Computed values

Pca2_1 ZrO2 (001) slab in vacuum (6 cation layers), polar axis [001], (1×2) slab, 2 OH⁻/H⁺ adsorbed on the positive/negative faces and 1 Zr-site Si per 53 Å² cell, dopants in the first cation layer of the negatively polarized face; LDA on r2SCAN+rVV10 geometries (remark: not checked against measurements); solution energy (taking up α-cristobalite and giving off monoclinic ZrO2): -0.930 eV per Si
Pca2_1 HfO2 (001) slab in vacuum (6 cation layers), polar c axis, 1×2 cell, 2 OH⁻ on the P+ face, 2 H⁺ on the P− face and 1 Si_Hf per 52 Å², Si in the P+ surface cation layer; PBEsol on r2SCAN+rVV10 geometries (remark: not checked against measurements); solution energy (taking up α-cristobalite and giving off monoclinic HfO2): -0.016 eV per Si